Simulation summary

When non-polar orthorhombic (Pbcn) HfO2 with Mo on 12.5% of the cation sites and charge-compensating vacancies on 6.25% of the cation sites (stress-free, one quasi-random Hf26Mo4O64 cell) is calculated with r2SCAN+rVV10, the mean atomic charge of Mo from Bader analysis is 2.86 e, the mean atomic charge of Hf from Bader analysis is 2.73 e and the mean atomic charge of O from Bader analysis is -1.29 e.

When tetragonal MoSi2 (molybdenum disilicide) in I4/mmm, #139 is calculated with r2SCAN, the ⟨q_Bader⟩ (Mo) is 0.15 e and the ⟨q_Bader⟩ (Si) is -0.08 e.